Within r²SCAN, the 197Au Mössbauer spectrum of CaAuIn₃ in P2₁/m, no. 11 is found to have a Mössbauer quadrupole splitting of gold of -1.49 mm/s, an electric field gradient Vzz at Au of -12.9 ×10²¹ V/m² and a (Vxx − Vyy)/Vzz at the Au site of 0.75. LaAu2ZnGe in I-4m2 was studied in r²SCAN, where its magnitude of the Au quadrupole coupling constant equals 154 MHz and its highest Au NQR frequency equals 77.3 MHz. beta-Li₂SO₄ (temperature: 300 K) was studied in r²SCAN, where its percentage share of four-phonon interactions in the scattering of heat-conducting phonons equals 16 and its wave-like tunneling share of κL in percent equals 7. Within r²SCAN with HSE06 band edges, a K_Ba center in Ba₂ScO₃F in I4mm, no. 107 (Wyck. 2a, frac. coords. 0 0 0, most defect-favoring growth limit) (remark: further charges may be stable) is found to have a formation energy with the Fermi level at midgap of -0.48 eV. Within r²SCAN, alpha-Cu₂As₂O₇ (temperature: 300 K) is found to have a 90% quantile of the κL-weighted phonon frequency distribution of 216 1/cm. Within r²SCAN, La₂RhAl₄Ge₂ in I4/mmm, no. 139 is found to have a net spin moment of 0.00 μ_B/atom. The 193Ir Mössbauer spectrum of Sc₂RuIrGa₄ in Amm2, no. 38 was studied in r²SCAN, where its Mössbauer quadrupole splitting of iridium equals 2.91 mm/s, its electric field gradient Vzz at Ir equals 18.5 ×10²¹ V/m² and its (Vxx − Vyy)/Vzz at the Ir site equals 0.33. A N_O center in ilmenite-type CaSnO₃ (at the chemical potential limit most favorable to the defect) was studied in r²SCAN with HSE06 band edges, where its E_f(q = +2, EF = E_VBM) equals -0.01 eV, its E_f(q = 0, EF = E_VBM) equals 3.32 eV and its E_f(q = -1, EF = E_VBM) equals 6.07 eV. Within HSE06 + spin-orbit coupling, Zr₃Al₄C₆ in R-3m, no. 166 is found to have a thermopower S (undoped, T = 300 K) of -2 μV/K. Within r²SCAN, Ba₁₂Ag₆Zn in Im-3, no. 204 is found to have an electric field gradient Vzz at Ba of 2.83 ×10²¹ V/m², a (Vxx − Vyy)/Vzz at the Ba site of 0.93, a magnitude of the Ba quadrupole coupling constant of 16.2 MHz, a highest Ba NQR frequency of 9.18 MHz, an electric field gradient Vzz at Ag of 8.42 ×10²¹ V/m² and a (Vxx − Vyy)/Vzz at the Ag site of 0.42. Ba₂PtGaO₆ in R-3m, no. 166 was studied in r²SCAN, where its spin-wave stiffness constant D equals 487 meV Å² and its exchange stiffness constant Aex equals 1.4 pJ/m. Within r²SCAN+rVV10, AuSiTe in Pnma, no. 62 is found to have an electric field gradient Vzz at Au of 31.8 ×10²¹ V/m², a (Vxx − Vyy)/Vzz at the Au site of 0.96, a magnitude of the Au quadrupole coupling constant of 421 MHz and a highest Au NQR frequency of 241 MHz. Within r²SCAN+rVV10 with HSE06 band edges, a Mnᵢ center in rhombohedral GeTe (at the chemical potential limit most favorable to the defect) (remark: further charges may be stable) is found to have an E_f(q = +2, EF = E_VBM) of 1.39 eV. Within r²SCAN+U, Sr₂TaVO₆ in P2₁/c, no. 14 is found to have a calculated minimum direct energy gap of 1.41 eV and a bandgap calculated with spin–orbit coupling (SOC) of 1.35 eV. CaLaY in I4mm, no. 107 was studied in r²SCAN, where its mean atoms-in-molecules (AIM) charge on Ca equals 0.91 e, its mean atoms-in-molecules (AIM) charge on La equals -0.38 e and its mean atoms-in-molecules (AIM) charge on Y equals -0.40 e. Within r²SCAN, amorphous Ni78Hf17Ca5 (remark: a learned potential made the glass; the density missed its lab check) is found to have a mean coordination by solid-angle shells of 11.910 and a mean bond length by solid-angle shells of 2.621 Å. Within r²SCAN+U shifted to the HSE06 gap, TiTa2O6 in P42/mnm is found to have a coefficient of direct absorption for 589 nm light of 26 per μm and an ideal solar cell efficiency for a 0.5 μm thick absorber with direct absorption only of 30.8 %. CuAu4Al in Cmmm was studied in r²SCAN, where its (Vxx − Vyy)/Vzz at the Al site equals 0.26. Within r²SCAN, RbPtGe₂ in Cmcm, no. 63 is found to have an electric field gradient Vzz at Pt of 20.5 ×10²¹ V/m² and a (Vxx − Vyy)/Vzz at the Pt site of 0.09. Within r²SCAN, HfFeNi₄ in F-43m, no. 216 is found to have a rigidity modulus of 75.4 GPa, a Young's modulus (Y) of 201 GPa and an AU of 0.10. Within r²SCAN with HSE06 band edges, Cl on O's site in TiSnO4 in I41md (site 8b at 0 0.2 0.24, in the growth that favours it most) (remark: further charges may be stable) is found to have an E_f(q = +1, EF = E_VBM) of -0.65 eV. Ni₂Zn in P2/m, no. 10 was studied in r²SCAN + spin-orbit coupling, where its magnetic anisotropy energy density equals 0.081 MJ/m³, its E_MAE equals 0.017 meV per magnetic atom, its μ₀H_a equals 0.92 T and its magnetic hardness parameter κ equals 1.44. A K_Ba center in BaSr₂O₃ in Immm, no. 71 (at the chemical potential limit most favorable to the defect) was studied in r²SCAN with HSE06 band edges, where its E_f(q = 0, EF = E_VBM) equals 0.55 eV and its E_f(q = -1, EF = E_VBM) equals 1.21 eV. A Te_Tl center in TlAgTe in Pnma, no. 62 was studied in HSE06 (remark: further charges may be stable), where its E(-/+) - E_VBM equals 0.20 eV and its E_CBM - E(-/+) equals 0.88 eV. Within HSE06 + spin-orbit coupling, electrons in SrCd₂P₂ in P-3m1, no. 164 is found to have a Seebeck coefficient S at T = 300 K and doping concentration 1e+18 cm⁻³ of -235 μV/K, a Seebeck coefficient S at T = 300 K and doping concentration 1e+19 cm⁻³ of -96 μV/K and a Seebeck coefficient S at T = 300 K and doping concentration 1e+20 cm⁻³ of -67 μV/K. Ba5Bi3 in P63/mcm was studied in r²SCAN+rVV10, where its average electron effective mass equals 0.60 m₀. Within r²SCAN+rVV10, I41/amd SrCu2O2(100) on P3221 SiO2(10-10) is found to have a minimum distance across the interface d_min of 1.64 Å. Within r²SCAN + spin-orbit coupling, electrons in 33R-SiC is found to have a Seebeck coefficient S at T = 300 K and doping concentration 1e+18 cm⁻³ of -511 μV/K, a Seebeck coefficient S at T = 300 K and doping concentration 1e+19 cm⁻³ of -315 μV/K and a Seebeck coefficient S at T = 300 K and doping concentration 1e+20 cm⁻³ of -137 μV/K. Within r²SCAN, LaIrZn11 in C2/m is found to have a magnitude of the Ir quadrupole coupling constant of 74.3 MHz and a highest Ir NQR frequency of 37.4 MHz. Within r²SCAN, Ti₂Co₂Pt in Cmcm, no. 63 is found to have an electric field gradient Vzz at Pt of -20.5 ×10²¹ V/m² and a (Vxx − Vyy)/Vzz at the Pt site of 0.25. Within r²SCAN + spin-orbit coupling, ZnMn2F6 in Pnnm is found to have a Mn orbital moment for magnetization along the a axis of 0.002 μB and a Mn orbital moment for magnetization along the b axis of 0.002 μB. Within r²SCAN, CrPt₂Au in P4/mmm, no. 123 is found to have an electric field gradient Vzz at Pt of -6.71 ×10²¹ V/m² and a (Vxx − Vyy)/Vzz at the Pt site of 0.04.